Computed values

rev-vdW-DF2 run on Ni(iPr-dad)2 adsorbed on Ni/Si-terminated NiSi(111) precovered with 7.8 Ni per nm², 1.54 nm² cell, iPr-dad: 1,4-diisopropyl-1,4-diazabutadiene finished: net Bader charge on the adsorbate = -0.28 e, work function change on adsorption = -1.13 eV, highest harmonic wavenumber of the adsorbate = 3065 cm-1